{"compound": "cubic V6AlGe", "space_group": "Pm-3", "system": "As_{Ge} defect, 1 out of 4", "method": "BEEF-vdW", "electronic DOS in a window of about ±0.4 eV centered on the Fermi energy [states/eV per atom]": 1.360, "spin polarization ratio near the Fermi energy [%]": -5.69, "total spin moment per cell [μ_B]": 4.445, "largest local spin magnetic moment μ_spin [μ_B]": 0.156}
{"compound": "cubic AgBC4N4", "space_group": "P-43m", "method": "r2SCAN meta-GGA", "photon energy at which the absorption coefficient reaches 10 μm⁻¹ [eV]": 4.570, "589 nm reflectivity [%]": 6.597, "index of refraction at 589 nm": 1.691, "Im(ñ) at 589 nm": 0.000, "index of refraction at 193 nm": 1.595, "Im(ñ) at 193 nm": 0.006}
{"compound": "Co2AuTe4", "space_group": "I41/amd", "system": "Se substituting for Te, 1 in 16", "method": "WC", "remark": "doubtful: it includes the strain energy of another functional's geometry", "substitutional energy [eV]": -0.1}
{"compound": "trigonal Sc2Au3In", "space_group": "P-3m1", "system": "(10-10)-oriented surface, slab thickness = 12.3 Å", "method": "r2SCAN+SOC", "electronic DOS in a window of about ±0.2 eV centered on the Fermi energy [states/eV per atom]": 0.511}
{"compound": "Y6Pd3In23Sn", "space_group": "P2/m", "method": "r2SCAN meta-GGA", "electronic DOS in a window of about ±0.4 eV centered on the Fermi energy [states/eV per atom]": 0.354}
{"compound": "MoIr", "system": "thin (110)-oriented layer, approximately 10 Å thick, {100} in cubic notation, with copper replacing the outermost iridium", "method": "HSE06 hybrid DFT", "work function [eV]": 3.9}
{"compound": "monoclinic BiSbS3", "space_group": "C2/m", "system": "2D form, 2-layer slab", "method": "N12-SX", "calculated smallest direct gap [eV]": 1.891}
{"compound": "YbPd3", "space_group": "Pm-3m", "method": "PET-OMat-S (machine-learned potential)", "Hill-averaged shear modulus GH [GPa]": 57.47, "Hill Young's modulus EH [GPa]": 150.5, "elastic stiffness constant C11 [GPa]": 180.3, "elastic stiffness constant C12 [GPa]": 107.0, "elastic stiffness constant C44 [GPa]": 77.73, "Poisson's ratio (Voigt–Reuss–Hill average)": 0.309}
{"compound": "Al2SiS", "space_group": "I-42d", "system": "(110) surface, 11.7 Å film", "method": "HSE06 hybrid DFT", "average nearest-neighbor distance [angstrom]": 2.378, "film thickness measured between the outermost atomic centers [angstrom]": 10.68, "minimum nearest-neighbour distance [angstrom]": 2.311}
{"compound": "monoclinic Ti4Nb3VN8", "space_group": "Cm", "method": "HSE06 hybrid DFT", "electronic DOS in a window of about ±0.4 eV centered on the Fermi energy [states/eV per atom]": 0.275}
{"compound": "BeCd2Zn5Te8", "space_group": "R3m", "method": "HSE06 hybrid DFT", "calculated max. energy gap near EF [eV]": 1.873, "calculated occupied-unoccupied gap [eV]": 1.873}
{"compound": "tetragonal ScPd5Zn4", "space_group": "P4/mmm", "system": "(110)-oriented surface, slab thickness = 9.0 Å", "method": "HISS", "electronic DOS in a window of about ±0.2 eV centered on the Fermi energy [states/eV per atom]": 0.265}
{"compound": "rhombohedral Ti2Fe3Sb2", "space_group": "R3m", "system": "(11-20)-oriented surface, slab thickness = 4.2 Å", "method": "r2SCAN meta-GGA", "calculated band gap Eg [eV]": 0.2}
{"compound": "orthorhombic Cd3Se2S", "space_group": "F222", "method": "Stillinger-Weber (force field)", "cell volume per atom [A^3/atom]": 27}
{"compound": "tetragonal La2BiO2", "space_group": "I4/mmm", "system": "Va_{Bi}^{0} defect, 25 atoms per supercell", "method": "DFT (PBEsol)", "electronic DOS in a window of about ±0.4 eV centered on the Fermi energy [states/eV per atom]": 0.217}
{"compound": "tetragonal Sr2Ca3Bi2O2", "space_group": "P-4m2", "method": "MS0", "reciprocal of the direction-averaged inverse hole effective mass [m₀]": 0.211, "E_mix (ref. Sr5Bi2O2 and Ca5Bi2O2, both P4/mmm) [meV per atom]": 9.850}
{"compound": "hexagonal ZrPdSn", "space_group": "P63/mmc", "system": "Pd_{Sn}^{0} defect, supercell size: 36 atoms, reference: pure elements", "method": "BEEF-vdW", "remark": "doubtful: it includes the strain energy of another functional's geometry", "E_f [eV]": -0.2}
{"compound": "rhombohedral VCo2Si3", "space_group": "R3m", "system": "Pt_{Co} defect (next to 7 Si and 1 V), 1 out of 8", "method": "r2SCAN meta-GGA", "electronic DOS in a window of about ±0.4 eV centered on the Fermi energy [states/eV per atom]": 0.310}
{"compound": "AgSn5", "space_group": "Fmmm", "system": "neutral Ag vacancy, 24-atom cell, Ag-rich", "method": "HSE06 hybrid DFT", "remark": "doubtful: it includes the strain energy of another functional's geometry", "E_f [eV]": 0.0}
{"compound": "monoclinic TiGeN2O", "space_group": "Cc", "system": "(010)-oriented surface, slab thickness = 6.0 Å", "method": "HSE06 hybrid DFT", "surface energy γ [J/m2]": 1.5}
{"compound": "orthorhombic Li4CuNBr2", "space_group": "Immm", "system": "(100)-oriented surface, slab thickness = 7.3 Å", "method": "r2SCAN meta-GGA", "electron affinity χ [eV]": 2.8}
{"compound": "Hg7Se2Te5", "space_group": "Cm", "system": "neutral Se vacancy (site 1 of 2), 42-atom cell, from the pure elements", "method": "r2SCAN meta-GGA", "E_f [eV]": 1.3}
{"compound": "trigonal BaGaSnH", "space_group": "P3m1", "system": "(11-20)-oriented surface, slab thickness = 6.8 Å", "method": "HISS+SOC", "remark": "doubtful: the cells may differ in a second way, such as a distortion that only some of them made, so their differences needn't come from the stated change", "calculated band gap Eg [eV]": 0.3}
{"compound": "trigonal Ba3CaRh2O9", "space_group": "P-3m1", "method": "DFT (PBEsol)", "electronic DOS in a window of about ±0.4 eV centered on the Fermi energy [states/eV per atom]": 0.484, "spin polarization ratio near the Fermi energy [%]": -16.47, "largest local spin magnetic moment μ_spin [μ_B]": 0.916}